Compound & Space group & System & Method & Remark & Result & experiment \\
\hline
wurtzite BN & - & under +2.25% shear between [11-20] and [1-100] & r²SCAN & - & energy relative to the unstrained cell 3.920 meV/atom; shear stress 9.467 GPa & - \\
AlAuTe2 & I-42d & - & GGA-PBEsol & doubtful: the gap is so narrow that the bands may be inverted & hole mass (harmonic mean over directions) 0.074 m_e & - \\
AgPt2Mo & P4/mmm & - & GGA-PBEsol & - & lowest optical phonon at the zone centre (negative if imaginary) 92.52 cm⁻¹ & - \\
ZnSnSe2 & R3m & - & vdW-DF2 & - & elastic constant C13 8.37 GPa; elastic constant C33 19.95 GPa; elastic constant C44 4.02 GPa; Poisson's ratio (Hill average) 0.296 & - \\
InAg5Sb & P4/mmm & - & PET-OMat-S (machine-learned potential) & - & elastic constant C44 26.88 GPa; Poisson's ratio (Hill average) 0.407 & - \\
Zn2AgBa & Fm-3m & - & MACE-MPA-0 (machine-learned potential) & doubtful: the cell is unstable against strain in DFT & elastic constant C11 30.20 GPa; elastic constant C12 23.73 GPa; elastic constant C44 -36.30 GPa & - \\
CoRh2Mo3 & P-6m2 & at 8 GPa & mBEEF & - & magnetic moment 0.12 μB per atom & - \\
Bi3SbO2S4 & Cm & - & r²SCAN & - & calculated band gap 1.65 eV & - \\
Li4Rb2KCsTe4 & I4mm & - & r²SCAN & - & mean electronic relative permittivity 4.145; long-wavelength refractive index (mean over directions) 2.036; birefringence (extraordinary less ordinary index) -0.071 & - \\
VW & Pm-3m & - & HSE & - & density of states within about 0.2 eV of the Fermi level 0.707 states/eV per atom; mean Fermi velocity 6.595 10⁵ m/s & - \\
MoSc2B6 & P6/mmm & - & PET-OMAD-S (machine-learned potential) & - & shear modulus (Hill average) 201.1 GPa; Young's modulus (Hill average) 458.2 GPa; elastic constant C11 532.1 GPa; elastic constant C12 26.76 GPa; elastic constant C13 121.4 GPa; elastic constant C33 320.1 GPa & - \\
delafossite YCuO2 & R-3m & -1% uniaxial strain along [11-20] & r2SCAN+D3(BJ) & - & calculated band gap 2.89 eV & unstrained YCuO2 (phase not stated): optical gap = 3.5 eV \\